DFT results

[r²SCAN] La3Pd4Cu4 (space group Immm), +0.5% uniaxial strain along [100]: maximum first-shell La–neighbour separation r_max = 3.192 angstrom, average transverse strain = -0.200 %
[PBEsol+U+SOC] MnS6F2 (space group C2/m), spins alternating (110) planes: highest spin moment of any atom = 4.639 μ_B, maximum on-site orbital magnetic moment (absolute value) = 0.001 μ_B